First-principles data

VFeO3F [Cmc21, no. 36] | PBE+U | maximum atom-resolved spin moment 4.270 μ_B
Mg17CoAl11 [Cm] | DFT (PBE) | maximum atom-resolved spin moment 0.000 μ_B
VNiO3F2 [Cmcm, no. 63] | r2SCAN meta-GGA | maximum atom-resolved spin moment 1.850 μ_B
NaFeO2 [C2/m], +2% biaxial strain in the (001) plane, other dimensions held | AM05 | maximum atom-resolved spin moment 3.650 μ_B | strain energy Es 8.159 meV atom⁻¹ | ⟨σ∥⟩ (tension positive) 5.848 GPa [lab value: unstrained NaFeO2 (β, Pna21): ordered moment = 4.2 μB (for Fe, 290 K)]